Computed values

According to r2SCAN+rVV10, bis(2,4-dimethylpentadienyl)ruthenium adsorbed on a full inhibitor layer of (dimethylamino)trimethylsilane (bound by SiMe3(NMe2) → SiC5H14N* + ½ H2; 1.9 per nm²), less one molecule per cell, on Ru (0001), bare (simulation cell cross-section 1.57 nm²) (remark: the inhibitors move aside, over an unknown barrier) has a closest C···Ru contact, C of the molecule to Ru of the surface of 2.15 Å, a shortest Ru(molecule)–Ru(surface) distance of 2.62 Å, a z(Ru, precursor) − z(top heavy atom, undisturbed layer) of -2.3 Å and a net charge of the adsorbed molecule by Bader charge analysis of -1.00 e.